{"compound": "theta-aluminum(III) oxide", "system": "vacant Al site, Al site surrounded by 4 O atoms averaging 1.77 Å away, m_tot(q = -1) = 2 μB, m_tot(q = -2) = 1 μB, q = -1 not in its ground-state configuration", "method": "HSE06 hybrid DFT", "ΔQ (-1/-2) [amu^½ Å]": 1.54, "largest atomic displacement between the -1 and -2 charge states [Å]": 0.13}
{"compound": "Si vacancy near the interface in a HfO₂/SiO₂/Si(001) stack", "system": "3.0 Å beneath the top (001) surface of Si in contact with SiO₂, interface 1", "method": "r2SCAN meta-GGA", "remark": "one site in one model; shallow levels aren't counted; a nearby site is lower; a lower state of another sort isn't counted", "stable charge state at the Si VBM [e]": 1, "thermodynamically stable charge state for EF at the Si CBM [e]": -2}